DFT results

When amorphous SnO2–SiO2 (76 mol% SnO2, 24 mol% SiO2) is calculated with r2SCAN+rVV10 (remark: a learned potential made the glass), the mass per unit volume is 5.43 g/cm^3. We ran r2SCAN+rVV10 on amorphous Al0.58Y0.3Hf0.12O1.06N0.33 (remark: a learned potential made the glass) and found that its density (d) is 4.718 g/cm^3, its elastic modulus is 138.095 GPa, its average cation coordination number is 4.972, its average bond distance is 2.051 Å and its formation energy per atom is -2.963 eV per atom.